DFT results

MgCuP (space group P-62m) / PET-OMAD-S (machine-learned potential) (remark: without LO-TO splitting) / highest optical phonon frequency at Γ 359 cm^-1
MnIr2Al3 (space group P4/mmm, tetragonal) / HSE06 hybrid DFT (remark: doubtful: it relaxed to a cell whose proportions differ from the given one's by over 8%; without LO-TO splitting) / highest optical phonon frequency at Γ 431 cm^-1